DFT results

Σ5 (310)[001] symmetric tilt grain boundary in bcc Nb by DFT-r2SCAN (remark: not checked against measurements) → work of separation 3.65 J/m^2
HfSiO₄ (hafnium silicate) (I4₁/amd, tetragonal), point defect Zr_Hf by r2SCAN with HSE06 band edges (remark: may be too deep) → zero-phonon energy for hole capture at a centre of charge -1 6.50 eV, Franck–Condon shift for hole capture at charge -1 0.70 eV, average phonon energy for hole capture in charge state -1 92 meV, lower limit on the Huang–Rhys factor for hole capture by a center of charge -1 7.6, classical barrier height Eb for nonradiative h⁺ capture at q = -1 12.05 eV, PL band width W(300 K) for hole capture by the -1 state 0.62 eV
LuAu₃Al₇ (R3̄c, rhombohedral), r2SCAN-relaxed structure by LAK → mean Fermi velocity vF 7.30 ×10⁵ m/s
an O vacancy near the interface of amorphous ZrO2 on amorphous Al2O3, 0.5 Å into the amorphous Al2O3 from interface 2, at a site bonded to 2 Al + 1 Zr by TASK (remark: one site in one model; a nearby site is lower; a lower state of another sort isn't counted; a lower structure may be missing; the same calculation in HSE06 missed its lab check) → disproportionation energy U_eff for 2 D^q → D^(q+1) + D^(q−1), q = +1 0.25 eV
amorphous In-Ga-Zn-O (In:Ga:Zn = 3:1:1), O atom (neighbours Ga at 1.91 Å (which has 5 O), Zn at 1.98 Å (4 O), Zn at 2.06 Å (5 O), In at 2.08 Å (6 O); 3.38 Å from the defect) at an O vacancy (charge 0; the missing O was bonded to 2 In and 1 Zn; nearest metals In at 1.7 Å, Zn at 1.8 Å, In at 1.9 Å, In at 3.3 Å and Zn at 3.3 Å) by DFT-r2SCAN (remark: such values missed their lab check; a learned potential made the glass; it may ionize in a larger cell; includes a lasting rearrangement of the glass) → nuclear quadrupole coupling constant C_Q of ¹⁷O 1.00 MHz, quadrupolar asymmetry 0.39
amorphous InGaZnO₄, Ga atom (bonded to 4 O; 3.80 Å from the defect) at interstitial H (charge +1; as a hydroxyl; nearest metals Zn at 2.3 Å, Zn at 2.4 Å, Zn at 2.5 Å, In at 2.5 Å and In at 2.7 Å) by HSE06 on r2SCAN geometries (remark: such values missed their lab check; a learned potential made the glass) → nuclear quadrupole coupling constant C_Q of ⁷¹Ga 18.8 MHz
electron-impact fragmentation of Mo(CO)(N₂) gas into the anion Mo(CO)⁻ and the cation N₂⁺ by PBE0-D3(BJ)//ωB97X-D3(BJ) (remark: not checked against measurements; a ground state's spin is unsure) → 0 K thermochemical threshold energy 15.89 eV
the gas-phase dissociation CF2ClBr → CFClBr + F by CCSD(T)//ωB97X-D3(BJ) (remark: not checked against measurements) → 0 K bond dissociation energy 4.86 eV
PH₃/(2×1)-O/W(110) with half a monolayer of threefold-site O, coverage 0.88 per nm², reacted: split into PH2 (on W) and H (on W), 1 P-H bond opened by r2SCAN+rVV10 (remark: not checked against measurements; other products may be lower) → reactive adsorption energy E_ads vs. gas-phase adsorbate (more negative = stronger binding) -2.00 eV
pair of neutral K and Mn atoms in vacuum, lowest electronic state found, relative to the separated-atom limit by scalar-relativistic PBE0 (remark: not checked against measurements) → potential energy of interaction with the atoms 0.5 Å apart 926.5 eV, potential energy of interaction with the atoms 0.6 Å apart 532.2 eV, potential energy of interaction with the atoms 0.7 Å apart 294.7 eV, potential energy of interaction with the atoms 0.8 Å apart 171.5 eV, potential energy of interaction with the atoms 0.9 Å apart 109.0 eV, potential energy of interaction with the atoms 1 Å apart 72.17 eV
beta-silicon nitride, point defect Fe_Si, charge -2, spin 2, about Cs symmetry, nucleus: Si with 4 N at 1.65 to 1.75 Å, 2.99 Å from the atom with the most spin by DFT-HSE06 (remark: the isotropic part lacks core polarization) → isotropic ²⁹Si hyperfine parameter A_iso -0.40 MHz, anisotropic ²⁹Si hyperfine constant b (A∥ = a + 2b) -0.55 MHz
clean (110) surface of molybdenum, surface Mo atom (bonded to 10 Mo, and to Si of the adsorbate; 0.1 Å above the adsorbate-free surface's top heavy atom) beside the adsorbed product of the step SiH2Cl2 → SiH2Cl* + Cl*, 0.89 nm⁻² coverage by r2SCAN+rVV10 (remark: the product may have lower forms) → lower end of the Mo–Mo bond-length range 2.69 angstrom, upper end of the Mo–Mo bond-length range 3.17 angstrom, length of the Mo-Si bond to the adsorbed species 2.56 angstrom
RuSi (ruthenium monosilicide) (Pm3̄m, cubic), free-standing 1.77 nm thick (111) film, atomic layers: 21, termination: Si on both faces by DFT-r2SCAN (remark: not checked against measurements) → E − E_bulk per atom (0 K, μ of excess atoms set to that of diamond-cubic Si) 0.131 eV atom⁻¹, excess energy per unit nominal surface area at 0 K with diamond-structure silicon as the reference for surplus atoms 1.50 J/m^2
monoclinic hafnium oxide, (F_O–Hᵢ) defect complex, O site in a shell of 3 Hf, mean radius 2.08 Å, charge states +1 and 0 with net moments of 1 μB and 0 μB respectively, the +1 state being metastable by DFT-HSE06 (remark: one charge is never the lowest (negative U); the host also self-traps holes; such energies were too low in their lab check) → photon energy of vertical emission on hole capture at charge 0, if radiative 0.51 eV, optical ionization energy (vertical) for hole detrapping from charge +1 4.48 eV
wurtzite AlN alloyed with Lu at 16.7% of the cation sites, (0001) film, +2% epitaxial strain, one Al₄₀Lu₈N₄₈ SQS supercell, single-domain state by DFT-PBEsol (remark: the same calculation in r2SCAN+rVV10 missed its lab check) → out-of-plane d33,f of a substrate-clamped film 11.11 pm/V
hydroxylated α-cristobalite SiO₂(101) (4.9 OH/nm², single silanols), etch step (*CH2)(*O)2SiF + H2O(g) → (*CH2)(*O)SiF(OH) + *OH (H2O breaking the Si-O back bond; CH2 in place of one of the site's O neighbours), 1.63 nm² supercell by HSE06-D3(BJ)//r2SCAN+rVV10 (remark: r2SCAN+rVV10 missed its lab check on barriers; a higher saddle may lie on the way) → activation barrier relative to the adsorbed reactants 1.76 eV, transition-state energy minus the sum of the isolated reactant energies 1.14 eV, reverse activation energy 1.14 eV
the reaction Ir(acac)(CO)2(g) + 3 O3(g) → Ir(s) + 7 CO(g) + 7/2 H2(g) + 3 O2(g), acac: acetylacetonate by RPBE//rev-vdW-DF2 (remark: this method missed its lab check, putting depositions too far uphill) → reaction energy without zero-point or thermal corrections -2.87 eV, Gibbs reaction energy at 200 °C, all gases at 1 bar each -10.45 eV, Gibbs reaction energy at 300 °C, all gases at 1 bar each -11.81 eV, Gibbs reaction energy at 400 °C, all gases at 1 bar each -13.16 eV
gas-phase dissociation SnCl(NMe2)2 → Sn(NMe2)2 + Cl by ωB97M-V//ωB97X-D3(BJ) (remark: not checked against measurements) → 0 K bond dissociation energy 2.27 eV
beta-silicon carbide, vacancy on C's site, charge state +2, free-carrier scattering neglected, defect concentration 1 × 10²⁰ cm⁻³ by HSE06 (partly with r2SCAN force constants) + T-matrix and Boltzmann transport (remark: the same calculation in r2SCAN missed its lab check on dopants that give free carriers; the defect's scattering is probably a little low; from a small supercell, whose images affect the defect strongly; a lower structure may have been missed; this charge state may not be the stable one) → ⟨τph-def⁻¹⟩ at 2 THz 0.36 ns⁻¹, ⟨τph-def⁻¹⟩ at 3 THz 2.4 ns⁻¹, ⟨τph-def⁻¹⟩ at 4 THz 14 ns⁻¹, ⟨τph-def⁻¹⟩ at 6 THz 320 ns⁻¹, ⟨τph-def⁻¹⟩ at 8 THz 110 ns⁻¹, ⟨τph-def⁻¹⟩ at 12 THz 96 ns⁻¹
Ga-adatom-stabilized clean GaN(0001̄)-(2×2) surface, reaction InCH3(g) → InCH3* (adsorption of a growth species), surface cell area 1.05 nm² by r2SCAN+rVV10 (remark: not checked against measurements; a bond of the slab itself opens) → ΔE_ads (negative when energetically favorable) -2.99 eV
SiCl₂Br + Br⁺ + 2e⁻ channel in the electron ionization of gas-phase SiCl₂Br₂ by B2GP-PLYP-D3(BJ)//ωB97X-D3(BJ) (remark: not checked against measurements) → 0 K thermochemical threshold energy 15.48 eV
wurtzite AlN with Sc on 25% of the cation sites, (0001) film at 0% biaxial strain, one quasi-random Al36Sc12N48 cell by DFT-PBEsol (remark: the same calculation in r2SCAN+rVV10 missed its lab check) → squared thickness-mode coupling factor k_t² 18.1 %
gaseous Ir(MeCp), name: (methylcyclopentadienyl)iridium by ωB97M-V//ωB97X-D3(BJ) → positive-ion energy change on relaxing from the neutral's geometry -0.26 eV, ΔE for anion relaxation from the neutral equilibrium structure -0.14 eV
FeB-type hafnium monosilicide by DFT-PBEsol (remark: not checked against measurements) → resistivity–mean free path product for transport along a, constant-λ approximation 31.2 ×10⁻¹⁶ Ω m², product of bulk resistivity and electron mean free path for current along b, with constant mean free path 28.9 ×10⁻¹⁶ Ω m², ρλ along the c axis at constant λ 31.7 ×10⁻¹⁶ Ω m², direction-averaged ρ₀λ product (constant mean free path approximation) 30.6 ×10⁻¹⁶ Ω m²
(111)-oriented bixbyite In₂O₃ with a hydroxylated surface (bridging OH: 3.4 nm⁻²), band of the symmetric Mo-O stretch of O bonded to In and Mo (mixed with the skeletal bend at In bonded to six O; one mode per cell) at the reacting site after the step O-H* + MoO2Cl2 → O-MoO2Cl* + HCl, 1.8 nm² supercell by DFT-PBEsol (remark: such values missed their lab check in r2SCAN+rVV10; noisy force constants; the product may have lower forms) → ν̃_harm 948 cm^-1
bare monoclinic HfO2(-111), top Hf atom (originally bonded to 6 O) carrying 1 CF3COO (the surface has 1 H on its O atoms), 1.31 nm² cell by r2SCAN+rVV10 → Bader atomic charge of Hf 2.77 e, net Bader charge of all ligands -0.78 e, outward shift of the Hf atom 0.04 angstrom, shortest hafnium–surface bond length 2.07 angstrom, remaining surface coordination of the Hf atom, ligands excluded 6
Cu₂O(100) (native Cu oxide model, 5.6 bridging OH/nm²) vs. a-SiO₂ (4.1 OH/nm²), initial uptake of trichloro(cyclopentadienyl)hafnium with no inhibitor, p_precursor = 10 Pa by transition-state theory on HSE06-D3(BJ)//r2SCAN+rVV10 (no better than guessing on published processes) (remark: r2SCAN+rVV10 missed its lab check on sticking probabilities; first steps on ideal surfaces, not a film's selectivity; one patch of a glass that a learned potential made; the slab has a lower form; this approach missed its lab check on selectivity; uptake on SiO2 may be too low) → base-10 logarithm of the oxidized-Cu-to-SiO₂ uptake rate ratio at 150 °C 0.4, base-10 logarithm of the oxidized-Cu-to-SiO₂ uptake rate ratio at 250 °C 1.3, base-10 logarithm of the oxidized-Cu-to-SiO₂ uptake rate ratio at 350 °C 2.1
pair of neutral Ge and Y atoms in vacuum, head-on impact, CM-frame energies, lowest electronic state obtained by scalar-relativistic ωB97M-V (remark: not checked against measurements) → internuclear separation at closest approach for E = 1 eV 1.974 angstrom, internuclear separation at closest approach for E = 3 eV 1.854 angstrom, internuclear separation at closest approach for E = 10 eV 1.637 angstrom, internuclear separation at closest approach for E = 30 eV 1.388 angstrom, internuclear separation at closest approach for E = 100 eV 1.098 angstrom, internuclear separation at closest approach for E = 300 eV 0.840 angstrom
decomposition of surface-bound N₂ to 2 surface-bound nitrogen atoms on Rh(111) already carrying 7.0 Cl per nm², 1.01 nm² surface supercell by RPBE//rev-vdW-DF2 (remark: not checked against measurements) → reaction energy with each species adsorbed separately 1.95 eV
Σ59 (553)[1-10] symmetric tilt grain boundary in fcc Au by PBEsol + SOC + Landauer transport (remark: the same calculation in r2SCAN missed its lab check) → AR 0.330 fΩ m², average reflection probability R 22.1 %, Landauer conductance divided by cross-sectional area 0.6695 ×10¹⁵ S/m²
stack of α-In2Se3-type Ga2Se3 (fourfold side down), α-In2Se3-type Ga2Se3 (fourfold side down) and α-In2Se3-type Ga2Se3 (fourfold side up) (bottom to top) in AbBcA BaAcB AcBbA stacking, stacking order: bottom → top, anions: uppercase by r2SCAN+rVV10 (remark: not checked against measurements) → interplanar spacing across the van der Waals gap between layers 1 and 2 from the bottom 3.255 angstrom, interplanar spacing across the van der Waals gap between layers 2 and 3 from the bottom 3.174 angstrom
CoCp(CO)2/SiH₃Cl thermal ALD process for CoSi on Co/Si-terminated CoSi(100), doses: 10 Pa for 2 s then 100 Pa for 10 s, with 5 s purges by a mean-field microkinetic model on rev-vdW-DF2 (worse than guessing on published processes) (remark: this model missed its lab check; growth from the precursor alone may be false; the model has no sink for the precursor's carbon, so any that stays limits growth; some by-products' volatility is assumed; no growth of CoSi, with solid SiC favoured; that may be false, as this functional puts deposition too far uphill) → net growth per cycle (GPC) of Co at 400 °C 0.14 atoms/nm², net growth per cycle (GPC) of Si at 400 °C 0.28 atoms/nm²